A nearest-neighbor Y_Hf–Ti_Hf pair in hafnium oxide [Pca2_1] (charge 0, spin 1/2, about C1 symmetry, nucleus: Hf with 7 O at 2.08 to 2.20 Å, 2.13 Å from the atom with the most spin) was studied in HSE06 (remark: hardly checked against measurements for such a metal; a lower, rearranged state exists; the electron may be partly the host's own; the isotropic part lacks core polarization), where its isotropic hyperfine coupling constant of ¹⁷⁷Hf equals -16.9 MHz and its dipolar ¹⁷⁷Hf hyperfine coupling constant T (A∥ = a_iso + 2T) equals -0.53 MHz.